Computed values

Crystal & Space group & Method & c-axis Drude plasma frequency [eV] & ρ$_{0λ}$ averaged over transport directions [10⁻¹⁶ Ω m²] & (ρλ)_ab [10⁻¹⁶ Ω m²] & (ρλ)_c [10⁻¹⁶ Ω m²] \\
\hline
tetragonal RhCo$_{2}$Ni & P4/mmm, no. 123 & GGA-PBEsol & 5.456 & 5.311 & 4.758 & 6.920 \\